## Ca3Zn [Pnma], (100) surface, 11.8 Å film
r2SCAN meta-GGA results
mean NN distance: 3.076 Å
slab thickness between the outermost nuclei: 10.52 Å
separation of the closest pair of atoms: 3.015 Å

## Lu1 Na1 O2 [R3̄m], (101̄0) surface, film 9.5 angstroms in thickness
HSE06 hybrid DFT results
mean NN distance: 2.152 Å
slab thickness between the outermost nuclei: 9.642 Å
separation of the closest pair of atoms: 2.032 Å

## Al1 In1 Se2 [R3m], (112̄0) surface, film 9.3 angstroms in thickness
DFT (PBEsol) results
mean NN distance: 2.545 Å
slab thickness between the outermost nuclei: 8.074 Å
separation of the closest pair of atoms: 2.372 Å

## As1 B3 P2 [P3m1], (112̄0) surface, film 4.9 angstroms in thickness
r2SCAN meta-GGA results
mean NN distance: 1.942 Å
slab thickness between the outermost nuclei: 3.835 Å
separation of the closest pair of atoms: 1.908 Å

## Ca2Pt2GaSn3 [Cm], (010) surface, 8.7 Å film
DFT (PBEsol) results
mean NN distance: 2.721 Å
slab thickness between the outermost nuclei: 7.110 Å
separation of the closest pair of atoms: 2.496 Å

## Mg3 S2 Se1 [Cc], (010) surface, film 12.2 angstroms in thickness
HSE06 hybrid DFT results
mean NN distance: 2.433 Å
slab thickness between the outermost nuclei: 10.49 Å
separation of the closest pair of atoms: 2.356 Å

## CsScCdBr6 [P312], (11-20) surface, 7.0 Å film
DFT (PBEsol) results
mean NN distance: 2.645 Å
slab thickness between the outermost nuclei: 6.800 Å
separation of the closest pair of atoms: 2.452 Å

## Mo3 Se10 W2 [Cm], 2D slab, 1-layer-thick film
r2SCAN+D3(BJ) results
mean NN distance: 2.526 Å
thickness between the outermost atoms: 3.322 Å
cell parameter a: 3.303 Å
b-axis length: 28.61 Å